{"formula": "SrB2MnO6", "sg": "R-3", "case": "neutral point defect v_O, 40-atom cell", "xc": "GGA-PBEsol", "net spin moment of the cell [μB]": 14, "largest spin moment on one atom [μB]": 3.293}
{"formula": "SrRhCoO6", "sg": "P312", "case": "neutral point defect v_O, 27-atom cell", "xc": "HSE12s", "net spin moment of the cell [μB]": 6, "largest spin moment on one atom [μB]": 1.236}